DFT results

Sb₆S₄Se₂Te₃, nanosheet
functional: r2SCAN meta-GGA
remark: doubtful
electron affinity: 4.27 eV

tetragonal YNbO4 in I41/a, (101) surface, 14.0 Å film
functional: r2SCAN meta-GGA
electron affinity: 1.60 eV